Compound  Case  Theory  Result
intermediate in the aqueous cleavage of the Si-O bond of Si(C3H7)(OH)2-OSiH3 (a cluster model of a low-k film or a silane's monolayer) by acid hydrolysis with H3O⁺  3 further explicit waters, etchant at 1 mol/L, associative path; at this point: adduct  ωB97M-V/SMD//B3LYP-D4  Wiberg bond index (WBI) for the Si-O bond to the departing group 0.44; intrinsic atomic orbital partial charge on the central silicon atom 1.79 e; IAO partial charge of the leaving oxygen atom -0.85 e
third intermediate in the aqueous cleavage of the Si-O bond of Si(OSiH3)F2-OSiH3 (a cluster model of SiO2) by water (helped by NH4⁺)  3 further explicit waters, etchant at 1 mol/L, associative path; at this point: adduct  ωB97M-V/SMD//B3LYP-D4  Wiberg bond index (WBI) for the Si-O bond to the departing group 0.68; intrinsic atomic orbital partial charge on the central silicon atom 1.97 e; IAO partial charge of the leaving oxygen atom -1.01 e
the transition state in the aqueous cleavage of the Si-O bond of Si(CH3)3-OSiH3 (a cluster model of a low-k organosilicate) by water (helped by F⁻)  3 further explicit waters, etchant at 1 mol/L, direct path with no adduct; at this point: Si-O forms, Si-O breaks and H transfer  ωB97M-V/SMD//B3LYP-D4  Wiberg bond index (WBI) for the Si-O bond to the departing group 0.22; intrinsic atomic orbital partial charge on the central silicon atom 1.52 e; IAO partial charge of the leaving oxygen atom -1.02 e; Wiberg bond index (WBI) for the incipient Si–O bond 0.52
Si(OSiH3)2F-OSiH3(aq)  initial state, bond at the dash not yet attacked  ωB97M-V/SMD//B3LYP-D4  Wiberg bond index (WBI) for the Si-O bond to the departing group 0.75; intrinsic atomic orbital partial charge on the central silicon atom 2.02 e; IAO partial charge of the leaving oxygen atom -1.02 e; HOMO energy level (E_HOMO) -11.240 eV; lowest virtual orbital energy ε_L (possibly a diffuse state) 0.705 eV
the fifth intermediate in the aqueous cleavage of the Si-O bond of SiF3-OSi(NH2)3 (a cluster model of silicon oxynitride) by water (helped by H3PO4)  3 further explicit waters, etchant at 1 mol/L, associative path; at this point: adduct  ωB97M-V/SMD//B3LYP-D4  Wiberg bond index (WBI) for the Si-O bond to the departing group 0.30; intrinsic atomic orbital partial charge on the central silicon atom 1.95 e; IAO partial charge of the leaving oxygen atom -0.85 e
second transition state in the aqueous cleavage of the Si-O bond of Si(CH3)(OH)2-OSiH3 (a cluster model of a low-k organosilicate) by F⁻ with NH4⁺  3 further explicit waters, etchant at 1 mol/L, its parts already together, associative path; at this point: Si-O breaks  ωB97M-V/SMD//B3LYP-D4  Wiberg bond index (WBI) for the Si-O bond to the departing group 0.23; intrinsic atomic orbital partial charge on the central silicon atom 1.83 e; IAO partial charge of the leaving oxygen atom -1.04 e
first intermediate in the cleavage of the Si–O bond of the SiO2 cluster model Si(OH)3-OSi(OH)3 by HF2⁻ in water  3 further explicit waters, etchant at 1 mol/L, associative path; at this point: adduct  ωB97M-V/SMD//B3LYP-D4  Wiberg bond index (WBI) for the Si-O bond to the departing group 0.56; intrinsic atomic orbital partial charge on the central silicon atom 1.91 e; IAO partial charge of the leaving oxygen atom -1.04 e; WBI of the newly formed Si–F bond 0.47
second intermediate in the aqueous cleavage of the Si-O bond of Si(OH)3-OH by H2SO4  3 further explicit waters, etchant at 1 mol/L, its parts already together, associative path; at this point: adduct  ωB97M-V/SMD//B3LYP-D4  Wiberg bond index (WBI) for the Si-O bond to the departing group 0.37; intrinsic atomic orbital partial charge on the central silicon atom 1.88 e; IAO partial charge of the leaving oxygen atom -0.68 e
intermediate in the aqueous cleavage of the Si-O bond of SiH2(OH)-OSiH3 (a cluster model of hydrogen silsesquioxane) by water (helped by H3PO4)  3 further explicit waters, etchant at 1 mol/L, associative path; at this point: adduct  ωB97M-V/SMD//B3LYP-D4  Wiberg bond index (WBI) for the Si-O bond to the departing group 0.60; intrinsic atomic orbital partial charge on the central silicon atom 1.34 e; IAO partial charge of the leaving oxygen atom -1.02 e
first intermediate in the aqueous cleavage of the Si-O bond of Si(OH)2F-OSiH3 (a cluster model of SiO2) by water (helped by HF)  3 further explicit waters, etchant at 1 mol/L, associative path; at this point: adduct  ωB97M-V/SMD//B3LYP-D4  Wiberg bond index (WBI) for the Si-O bond to the departing group 0.51; intrinsic atomic orbital partial charge on the central silicon atom 1.91 e; IAO partial charge of the leaving oxygen atom -0.99 e
first transition state in the aqueous cleavage of the Si-O bond of Si(OSi(OH)3)2(OH)-OSi(OH)3 (a cluster model of SiO2) by water  3 further explicit waters, in pure water, associative path; at this point: Si-O forms and H transfer  ωB97M-V/SMD//B3LYP-D4  Wiberg bond index (WBI) for the Si-O bond to the departing group 0.63; intrinsic atomic orbital partial charge on the central silicon atom 1.88 e; IAO partial charge of the leaving oxygen atom -1.02 e; Wiberg bond index (WBI) for the incipient Si–O bond 0.44
sixth intermediate in the aqueous cleavage of the Si-O bond of Si(NH2)2(OH)-OSiH3 (a cluster model of silicon oxynitride) by water (helped by H3PO4)  3 further explicit waters, etchant at 1 mol/L, associative path; at this point: adduct  ωB97M-V/SMD//B3LYP-D4  Wiberg bond index (WBI) for the Si-O bond to the departing group 0.60; intrinsic atomic orbital partial charge on the central silicon atom 1.79 e; IAO partial charge of the leaving oxygen atom -1.03 e
second transition state in the aqueous cleavage of the Si-O bond of Si(OSiH3)2(CH3)-OSiH3 (a cluster model of a low-k organosilicate) by NH2OH (by its O)  3 further explicit waters, etchant at 1 mol/L, associative path; at this point: Si-O breaks and H transfer  ωB97M-V/SMD//B3LYP-D4  Wiberg bond index (WBI) for the Si-O bond to the departing group 0.17; intrinsic atomic orbital partial charge on the central silicon atom 1.78 e; IAO partial charge of the leaving oxygen atom -1.02 e
the intermediate in the aqueous cleavage of the Si-O bond of Si(OSiH3)2(OH)-OSiH3 (a cluster model of SiO2) by H2PO4⁻  3 further explicit waters, etchant at 1 mol/L, associative path; at this point: adduct  ωB97M-V/SMD//B3LYP-D4  Wiberg bond index (WBI) for the Si-O bond to the departing group 0.67; intrinsic atomic orbital partial charge on the central silicon atom 1.86 e; IAO partial charge of the leaving oxygen atom -1.01 e
third transition state in the aqueous cleavage of the Si-O bond of Si(OSiH3)F2-OSiH3 (a cluster model of SiO2) by water (helped by acetic acid)  3 further explicit waters, etchant at 1 mol/L, associative path; at this point: H transfer  ωB97M-V/SMD//B3LYP-D4  Wiberg bond index (WBI) for the Si-O bond to the departing group 0.45; intrinsic atomic orbital partial charge on the central silicon atom 1.96 e; IAO partial charge of the leaving oxygen atom -0.92 e
intermediate formed during Si–O scission of the SiO2 model cluster Si(OH)F2-OSiH3 by aqueous HCl  3 further explicit waters, etchant at 1 mol/L, its parts already together, associative path; at this point: adduct  ωB97M-V/SMD//B3LYP-D4  Wiberg bond index (WBI) for the Si-O bond to the departing group 0.72; intrinsic atomic orbital partial charge on the central silicon atom 1.90 e; IAO partial charge of the leaving oxygen atom -1.02 e; WBI of the newly formed Si–Cl bond 0.45
intermediate 1 in the scission of the Si-O bond of SiO2 (cluster model Si(OSiH3)2(OH)-OSiH3) by HF in an aqueous medium  3 further explicit waters, etchant at 1 mol/L, associative path; at this point: adduct  ωB97M-V/SMD//B3LYP-D4  Wiberg bond index (WBI) for the Si-O bond to the departing group 0.52; intrinsic atomic orbital partial charge on the central silicon atom 1.90 e; IAO partial charge of the leaving oxygen atom -0.98 e; WBI of the newly formed Si–F bond 0.46
1st TS for Si-O cleavage with OH⁻(aq) as the etching species and the Si(OH)2F-OSiH3 cluster standing in for SiO2  1 further explicit water, etchant at 1 mol/L, associative path; at this point: Si-O forms and H transfer  ωB97M-V/SMD//B3LYP-D4  Wiberg bond index (WBI) for the Si-O bond to the departing group 0.70; intrinsic atomic orbital partial charge on the central silicon atom 1.95 e; IAO partial charge of the leaving oxygen atom -1.02 e; Wiberg bond index (WBI) for the incipient Si–O bond 0.18
the second intermediate in the aqueous cleavage of the Si-O bond of SiF3-OSiH3 (a cluster model of SiO2) by water (helped by NH4⁺)  3 further explicit waters, etchant at 1 mol/L, associative path; at this point: adduct  ωB97M-V/SMD//B3LYP-D4  Wiberg bond index (WBI) for the Si-O bond to the departing group 0.66; intrinsic atomic orbital partial charge on the central silicon atom 2.01 e; IAO partial charge of the leaving oxygen atom -1.02 e
the first intermediate in the aqueous cleavage of the Si-O bond of Si(NHSiH3)(OSiH3)(OH)-OSiH3 (a cluster model of silicon oxynitride) by water  3 further explicit waters, in pure water, associative path; at this point: adduct  ωB97M-V/SMD//B3LYP-D4  Wiberg bond index (WBI) for the Si-O bond to the departing group 0.68; intrinsic atomic orbital partial charge on the central silicon atom 1.82 e; IAO partial charge of the leaving oxygen atom -1.02 e
INT2 structure on the aqueous-phase pathway for Si–O scission of Si(OSiH3)3-OH (a molecular model of SiO2) by the NH2O⁻ anion  3 further explicit waters, etchant at 1 mol/L, associative path; at this point: adduct  ωB97M-V/SMD//B3LYP-D4  Wiberg bond index (WBI) for the Si-O bond to the departing group 0.55; intrinsic atomic orbital partial charge on the central silicon atom 1.78 e; IAO partial charge of the leaving oxygen atom -0.90 e
first intermediate in the aqueous cleavage of the Si-O bond of Si(OH)F2-OSiH3 (a cluster model of SiO2) by F⁻ with NH4⁺  3 further explicit waters, etchant at 1 mol/L, its parts already together, associative path; at this point: adduct  ωB97M-V/SMD//B3LYP-D4  Wiberg bond index (WBI) for the Si-O bond to the departing group 0.64; intrinsic atomic orbital partial charge on the central silicon atom 1.99 e; IAO partial charge of the leaving oxygen atom -1.02 e
intermediate in the aqueous cleavage of the Si-O bond of Si(OSiH3)(OH)2-OSiH3 (a cluster model of SiO2) by NH2OH (by its O)  3 further explicit waters, etchant at 1 mol/L, associative path; at this point: adduct  ωB97M-V/SMD//B3LYP-D4  Wiberg bond index (WBI) for the Si-O bond to the departing group 0.57; intrinsic atomic orbital partial charge on the central silicon atom 1.85 e; IAO partial charge of the leaving oxygen atom -1.03 e
the second transition state in the aqueous cleavage of the Si-O bond of SiF3-OSi(OH)3 (a cluster model of SiO2) by water (helped by NH4⁺)  3 further explicit waters, etchant at 1 mol/L, associative path; at this point: H transfer  ωB97M-V/SMD//B3LYP-D4  Wiberg bond index (WBI) for the Si-O bond to the departing group 0.67; intrinsic atomic orbital partial charge on the central silicon atom 2.02 e; IAO partial charge of the leaving oxygen atom -1.03 e
the second transition state in the aqueous cleavage of the Si-O bond of Si(OH)-O at a corner of the cube Si8O12, whose other corners bear H (a cluster model of SiO2) by H3PO4  3 further explicit waters, etchant at 1 mol/L, associative path; at this point: Si-O breaks and 2 H transfers  ωB97M-V/SMD//B3LYP-D4  Wiberg bond index (WBI) for the Si-O bond to the departing group 0.37; intrinsic atomic orbital partial charge on the central silicon atom 1.88 e; IAO partial charge of the leaving oxygen atom -0.91 e
the first transition state in the aqueous cleavage of the Si-O bond of Si-OH at a corner of the cage Si4O6, whose other corners bear H (a cluster model of SiO2) by H3PO4  3 further explicit waters, etchant at 1 mol/L, associative path; at this point: Si-O forms  ωB97M-V/SMD//B3LYP-D4  Wiberg bond index (WBI) for the Si-O bond to the departing group 0.82; intrinsic atomic orbital partial charge on the central silicon atom 1.89 e; IAO partial charge of the leaving oxygen atom -0.88 e; Wiberg bond index (WBI) for the incipient Si–O bond 0.18
first transition state in the aqueous cleavage of the Si-O bond of SiH2(OSiH3)-OSiH3 (a cluster model of hydrogen silsesquioxane) by acid hydrolysis with H3O⁺  3 further explicit waters, etchant at 1 mol/L, associative path; at this point: Si-O forms and H transfer  ωB97M-V/SMD//B3LYP-D4  Wiberg bond index (WBI) for the Si-O bond to the departing group 0.45; intrinsic atomic orbital partial charge on the central silicon atom 1.33 e; IAO partial charge of the leaving oxygen atom -0.89 e; Wiberg bond index (WBI) for the incipient Si–O bond 0.37
second transition state in the aqueous cleavage of the Si-O bond of Si(OH)2F-OSiH3 (a cluster model of SiO2) by water (helped by NH4⁺)  3 further explicit waters, etchant at 1 mol/L, associative path; at this point: H transfer  ωB97M-V/SMD//B3LYP-D4  Wiberg bond index (WBI) for the Si-O bond to the departing group 0.67; intrinsic atomic orbital partial charge on the central silicon atom 1.91 e; IAO partial charge of the leaving oxygen atom -1.03 e
the first transition state in the aqueous cleavage of the Si-O bond of Si(OSiH3)2(OCH3)-OSiH3 (a cluster model of SiO2) by acid hydrolysis with H3O⁺  3 further explicit waters, etchant at 1 mol/L, associative path; at this point: Si-O forms and 2 H transfers  ωB97M-V/SMD//B3LYP-D4  Wiberg bond index (WBI) for the Si-O bond to the departing group 0.73; intrinsic atomic orbital partial charge on the central silicon atom 1.88 e; IAO partial charge of the leaving oxygen atom -1.01 e; Wiberg bond index (WBI) for the incipient Si–O bond 0.39
third transition state in the aqueous cleavage of the Si-O bond of Si(NHSiH3)(OSiH3)(OH)-OSiH3 (a cluster model of silicon oxynitride) by water (helped by H3PO4)  3 further explicit waters, etchant at 1 mol/L, associative path; at this point: 2 H transfers  ωB97M-V/SMD//B3LYP-D4  Wiberg bond index (WBI) for the Si-O bond to the departing group 0.43; intrinsic atomic orbital partial charge on the central silicon atom 1.84 e; IAO partial charge of the leaving oxygen atom -0.91 e
the second transition state in the aqueous cleavage of the Si-O bond of Si(CH3)2(OH)-OSi(OH)3 (a cluster model of a low-k organosilicate) by water (helped by H3PO4)  3 further explicit waters, etchant at 1 mol/L, associative path; at this point: Si-O breaks and H transfer  ωB97M-V/SMD//B3LYP-D4  Wiberg bond index (WBI) for the Si-O bond to the departing group 0.17; intrinsic atomic orbital partial charge on the central silicon atom 1.67 e; IAO partial charge of the leaving oxygen atom -0.89 e
the third transition state in the aqueous cleavage of the Si-O bond of Si(CH3)(OH)2-OSiH3 (a cluster model of a low-k organosilicate) by HF with acetic acid  3 further explicit waters, etchant at 1 mol/L, its parts already together, associative path; at this point: Si-O breaks and 2 H transfers  ωB97M-V/SMD//B3LYP-D4  Wiberg bond index (WBI) for the Si-O bond to the departing group 0.35; intrinsic atomic orbital partial charge on the central silicon atom 1.85 e; IAO partial charge of the leaving oxygen atom -0.86 e